{"formula": "geikielite (MgTiO3)", "case": "antimony on the titanium site (Sb(Ti))", "xc": "the study of a defect (r²SCAN, against HSE06's band edges, with one trapped carrier's self-interaction removed)", "defect formation energy at mid-gap under the most favorable growth conditions [eV]": -0.58}
{"formula": "orthorhombic potassium vanadium oxide KV3O7", "sg": "Pmmn", "case": "(001) slab, on: cation", "xc": "r²SCAN+U", "H2O adsorption energy (ΔE_ads) at a cationic metal or metalloid center [eV]": -0.60, "NH3 adsorption energy (ΔE_ads) at a cationic metal or metalloid center [eV]": -0.50, "ΔΔE_ads(H2O − NH3) at a metal/metalloid ion site [eV]": -0.10}